DFT results

Mg5Cu, (10-10) slab, ~9 Å slab cut parallel to {11-20} of the hexagonal parent structure, with Zn occupying the outermost Mg sites | hybrid DFT (HSE06) (remark: doubtful) | density of states within about 0.2 eV of the Fermi energy 0.347 states/eV per atom
Y2Si2O7 in P4_32_12, No. 96 | DFT (PBEsol) | total (electronic + ionic) dielectric constant 10.1